{"formula": "Ni2Ca3Sr5S12", "sg": "R32", "xc": "B1WC", "remark": "doubtful: it includes the strain energy of another functional's geometry", "energy of mixing from Ca4NiS6 and Sr4NiS6 in the R-3c structure [meV/atom]": 19.12}